r2SCAN meta-GGA gives LaIrSbO (space group P4/nmm) an energy of formation of -1.92 eV per atom.
r2SCAN+rVV10 predicts that Fr3LaBi2O6 (space group P-3m1) has an energy of formation of -1.96 eV per atom.
r2SCAN meta-GGA predicts that Ag2C2O5 (space group P1) has an energy of formation of -0.94 eV per atom.
r2SCAN+rVV10 predicts that C32H30N4O4 (space group P-1) has an energy of formation of -0.09 eV per atom.
r2SCAN meta-GGA predicts that Zr6RuSe2 (space group P-62m) has an energy of formation of -0.80 eV per atom.
r2SCAN+U gives CoMnAsO6 (space group C2/c) an energy of formation of -1.45 eV per atom.
r2SCAN+rVV10 gives C10H6Cl4CuI2N2 (space group C2/m) an energy of formation of -0.07 eV per atom.
r2SCAN meta-GGA gives HgZnGeS4 (space group I-4) an energy of formation of -0.49 eV per atom.
r2SCAN meta-GGA predicts that silver tetrafluoroaurate (space group I4/mcm) has an energy of formation of -1.29 eV per atom.
r2SCAN meta-GGA gives Ba3Cu4Al4 (space group I-43m) an energy of formation of -0.14 eV per atom.
r2SCAN meta-GGA gives Rb2Cr2NpS6 (space group C2/m) an energy of formation of -1.46 eV per atom.
r2SCAN+rVV10 gives Cs2OsI2Cl4 (space group I4/mmm) an energy of formation of -1.29 eV per atom.
r2SCAN+rVV10 gives Cs4AgAuI2 (space group P2/m) an energy of formation of -0.87 eV per atom.
r2SCAN+U predicts that Mn8O10Cl3 (space group P1) has an energy of formation of -1.94 eV per atom.
r2SCAN meta-GGA gives yttrium palladium bismuthide (space group P6_3mc) an energy of formation of -0.96 eV per atom.
r2SCAN meta-GGA predicts that KTaN2 (space group I-42d) has an energy of formation of -1.11 eV per atom.
r2SCAN meta-GGA predicts that MnNi2AgN (space group P4/mmm) has an energy of formation of -0.16 eV per atom.
r2SCAN meta-GGA predicts that Mn2Pd3Cu (space group Pmmm) has an energy of formation of -0.43 eV per atom.
r2SCAN meta-GGA predicts that Ti4CAs2N (space group P-3m1) has an energy of formation of -1.22 eV per atom.
r2SCAN meta-GGA predicts that Mg2PdGa (space group P6_3/mmc) has an energy of formation of -0.50 eV per atom.
r2SCAN meta-GGA gives MgPt9Al2 (space group P4/mmm) an energy of formation of -0.69 eV per atom.
r2SCAN meta-GGA gives MnPd5Sb (space group P4/mmm) an energy of formation of -0.43 eV per atom.
r2SCAN+rVV10 predicts that LiSnN (space group C2/m) has an energy of formation of -0.31 eV per atom.
r2SCAN meta-GGA gives NaMg(CO3)2 (space group R-3) an energy of formation of -1.81 eV per atom.
r2SCAN meta-GGA gives KHgZnF6 (space group P-31c) an energy of formation of -2.08 eV per atom.
r2SCAN+rVV10 predicts that Ba2InGaS5 (space group Cmc2_1) has an energy of formation of -1.60 eV per atom.
r2SCAN meta-GGA gives ZrNiPt (space group Cmcm) an energy of formation of -0.81 eV per atom.
r2SCAN meta-GGA gives Pd6Ag2Ge (space group P-62m) an energy of formation of -0.17 eV per atom.
r2SCAN meta-GGA gives RbSc(CO3)2 (space group C2/c) an energy of formation of -2.25 eV per atom.
r2SCAN+rVV10 predicts that Ag3Bi3SnSe8 (space group R-3m) has an energy of formation of -0.35 eV per atom.
r2SCAN meta-GGA predicts that ZrCu9In2 (space group R-3m) has an energy of formation of -0.08 eV per atom.
r2SCAN meta-GGA predicts that Ra2EuSbO6 (space group Fm-3m) has an energy of formation of -2.68 eV per atom.